Calculated properties

At the DFT (r2SCAN) level, CrON (space group C2/m) shows a rms displacement at 298 K (Cr, a) of 0.047 Å, a rms displacement at 298 K (Cr, b) of 0.052 Å, a rms displacement at 298 K (Cr, c) of 0.047 Å, a rms displacement at 298 K (O, a) of 0.061 Å, a rms displacement at 298 K (O, b) of 0.067 Å and a rms displacement at 298 K (O, c) of 0.057 Å.